Calculated properties

compound & space group & case & theory & remark & ¹³C isotropic hyperfine parameter a_iso [MHz] & ¹³C anisotropic hyperfine parameter b (A∥ = a + 2b) [MHz] & spin density integrated over the atom's Voronoi cell [electrons] & net s-electron spin within the atom's projector augmented-wave sphere [electrons] & PAW-sphere p spin population of the atom [electrons] \\
\hline
4H-carborundum & P63mc, No. 186 & complex of a Si-on-C antisite defect and a Ti-on-Si substitution, 4H polytype, charge +3, spin 1/2, on the quasi-cubic site of C and the quasi-cubic site of Si, about Cs symmetry, nucleus: C with 4 Si at 1.87 to 1.90 Å, 3.74 Å from the atom with the most spin, mean of 2 alike & HSE06 hybrid DFT & the ground state is unsure & 3.29 & 1.52 & 0.011 & 0.001 & 0.006 \\